At the RPA@r2SCAN level, As2SO2 (C2, No. 5) (remark: doubtful: it includes the strain energy of another functional's geometry) shows a ΔH_mix relative to As2O3 (C2) and As2S3 (C2) of 67.34 meV atom⁻¹.